DFT results

| formula | space group | case | theory | remark | result |
|---|---|---|---|---|---|
| BaPtGa2 intermetallic | R-3m | (11-20) face, 4.3 Å thin film | HSE06 hybrid DFT | doubtful: it includes the strain energy of another functional's geometry | specific surface energy 0.74 J/m2 |
| HfAsO4F | C2/m | point defect N_O (site 1 of 3), 1 in every 16 substituted | M06-SX | - | calculated maximum bandgap in the neighbourhood of the Fermi energy 3.299 eV; calculated HOMO-LUMO gap 3.299 eV; total spin moment per cell 1 μ_B; largest atomic spin magnetic moment 0.627 μ_B |
| silver tin antimonide (Ag3SnSb) | P21/m | - | AM05 | doubtful: it includes the strain energy of another functional's geometry | ΔE_f 0.03 eV/atom |
| Y3Au2Al intermetallic | P4/mmm | point defect B_i^0, 24-atom supercell, referenced to the pure elements | r2SCAN meta-GGA | - | defect formation energy 0.79 eV |
| Ta10Ge5Si | I422 | point defect Ga_Ge (9-fold site), 20% Ga-doped | WC | - | density of electronic states g(E) within roughly 0.4 eV on either side of the Fermi level 0.322 states/eV per atom |
| Cu4In3GaO8 | P2/m | - | DD-r2SCANH | - | calculated maximum bandgap in the neighbourhood of the Fermi energy 2.273 eV; calculated HOMO-LUMO gap 2.273 eV |
| hafnium zirconium titanium nitride (HfZrTi2N4) | P4/mmm | - | optB88-vdW | - | density of electronic states g(E) within roughly 0.4 eV on either side of the Fermi level 0.453 states/eV per atom |
| CrSbSe | P213 | point defect V_Sb^0, supercell of 24 atoms | DFT-LDA | - | total spin moment per cell 25 μ_B; largest atomic spin magnetic moment 3.708 μ_B |
| In2GaAl2N5 | I-4m2 | neutral Al-on-Ga antisite, 50-atom cell, from the pure elements | BEEF-vdW | doubtful: it includes the strain energy of another functional's geometry | defect formation energy -1.89 eV |
| NbRhNi4 | F-43m | Fe substituting for Rh, 1 in 4 | r2SCAN meta-GGA | doubtful: the cells may be in different spin or electronic states, so their differences needn't come from the stated change | density of electronic states g(E) within roughly 0.4 eV on either side of the Fermi level 0.859 states/eV per atom |
| Si3GeSn2 | P3m1 | point defect Sb_Sn (site 1 of 4), 1 in every 12 substituted | DFT (PBEsol) | - | density of electronic states g(E) within roughly 0.4 eV on either side of the Fermi level 0.216 states/eV per atom |
| zirconium aluminum silicide (Zr2AlSi2) | C2/c | (010) face, 7.8 Å thin film | r2SCAN meta-GGA | doubtful: the k-mesh, or the interpolation on it, may be too coarse | vacuum work function 3.78 eV |
| Zr4IrRhCo2 intermetallic | Amm2 | - | MACE-MPA-0 (machine-learned potential) | - | polycrystalline shear wave velocity 2.130 km s⁻¹; elastic-constant Debye temperature T_D 274.5 K |
| Ti2V2Mn intermetallic | I4/mmm | (101) face, 11.8 Å thin film | HSE06 hybrid DFT | - | calculated bandgap 0.00 eV |
| Co4PtNi4 intermetallic | I4/mmm | (110) face, 15.9 Å thin film | PBEsol+DMFT | - | maximum dynamically screened moment of a d shell in the paramagnetic state 1.754 μ_B; max. instantaneous d moment 1.924 μ_B; quasiparticle mass enhancement 4.247 |
| PdZn5 intermetallic | Cmmm | (010) face, 11.5 Å thin film | N12 | - | calculated bandgap 0.00 eV |
| RhCuZn6 intermetallic | Pmm2 | point defect V_Rh^0, 32-atom supercell, referenced to the pure elements | r2SCAN+SOC | doubtful: it includes the strain energy of another functional's geometry | defect formation energy 1.71 eV |
| Cd3Zn2S5 | C2 | (100) surface, 17.9 Å film | r2SCAN+D4 | doubtful: it includes the strain energy of another functional's geometry | specific surface energy 1.00 J/m2 |
| RuCoNiAl intermetallic | I-4m2 | - | PBEsol+DMFT | - | maximum dynamically screened moment of a d shell in the paramagnetic state 0.729 μ_B; max. instantaneous d moment 1.581 μ_B; quasiparticle mass enhancement 1.750 |
| lanthanum platinum antimonide (LaPtSb) | P63mc | - | optB88-vdW | - | density of electronic states g(E) within roughly 0.4 eV on either side of the Fermi level 0.344 states/eV per atom |
| beta-MgMoO4 | - | point defect Ti_Mo (site 1 of 2), 1 in every 4 substituted | mBJ | - | total spin moment per cell 2 μ_B; largest atomic spin magnetic moment 0.779 μ_B |
| AgIn2Te3I | Cm | - | DFT (PBEsol) | - | average volume per atom 35.7 Å³ per atom |
| CdSnSiO5 | C2/c | neutral Cd vacancy, 48-atom cell | DD-RSH-CAM | doubtful | calculated maximum bandgap in the neighbourhood of the Fermi energy 3.699 eV |
| Pb3Sn2Se5 | Immm | - | r2SCAN+rVV10 | - | ΔE_f -0.58 eV/atom |